Simulation summary

NaCm₂F₉ [#9] by r2SCAN meta-GGA => total moment μ_tot 12 μB per formula unit, saturation magnetization 0.86 T
MoAl₆ [#63] by r2SCAN meta-GGA => DOS at the Fermi level 0.37 per eV per atom